First-principles data

| formula | symmetry | case | theory | density of states within about 0.4 eV of the Fermi level [states/eV per atom] |
|---|---|---|---|---|
| In4BiTe3 | I4/mmm, #139 | I at the Te position (ITe) (site 1 of 2), substituted fraction x = 1/12 | HISS | 0.321 |